DFT results

## dilithium imide (Li₂NH) (space group Pnma)
r2SCAN meta-GGA results
energy of formation: -0.56 eV/atom
experimental value: Li2NH (cubic): formation enthalpy -221 kJ/mol, or -0.573 eV/atom (298 K)

## MgNbO₆Te (space group P-31c)
r2SCAN meta-GGA results
energy of formation: -2.05 eV/atom

## PtSnSr (space group C2/m)
r2SCAN meta-GGA results
energy of formation: -0.89 eV/atom

## VB (space group I41/amd)
r2SCAN meta-GGA results
energy of formation: -0.91 eV/atom
experimental value: VB (Cmcm): formation enthalpy -138.49 kJ/mol (298 K)

## Ba₄CrO₁₂Ta₃ (space group Im-3m)
r2SCAN+U results
energy of formation: -3.19 eV/atom

## Au₃HfTe₄ (space group P-43m)
r2SCAN+rVV10 results
energy of formation: -0.35 eV/atom

## Al₂Ba₃Ge₂ (space group Immm)
r2SCAN meta-GGA results
energy of formation: -0.59 eV/atom

## AsHgP (space group Cm)
r2SCAN+rVV10 results
energy of formation: 0.04 eV/atom

## MgTe₈Ti₄ (space group R-3m)
r2SCAN+rVV10 results
energy of formation: -0.83 eV/atom

## GaGeNi₂ (space group P2₁)
r2SCAN meta-GGA results
energy of formation: -0.27 eV/atom

## As₄Sr₂YZr (space group P2/m)
r2SCAN+rVV10 results
energy of formation: -1.42 eV/atom

## Ag₂Cl₆MgPb (space group R3)
r2SCAN+rVV10 results
energy of formation: -1.33 eV/atom

## MgRuSi4 (space group I4/mcm)
r2SCAN meta-GGA results
energy of formation: -0.20 eV/atom

## C8H10K4O13 (space group C2)
r2SCAN+rVV10 results
energy of formation: -1.15 eV/atom

## Ag₃HfRbS₄ (space group P-43m)
r2SCAN+rVV10 results
energy of formation: -0.87 eV/atom

## BBa₃Br₃O₃ (space group P-1)
r2SCAN+rVV10 results
energy of formation: -2.87 eV/atom